Simulation summary

Formula, Symmetry, Functional, Effective mass of electrons [mₑ]
Pb6Se3TeS2, C2/m, r²SCAN, 0.15
Cs2RbGaF6, C2/m, r²SCAN, 0.45
zirconium orthogermanate, I4_1/amd, r²SCAN, 0.63
PbHgS, Pmn2_1, HLE16, 0.46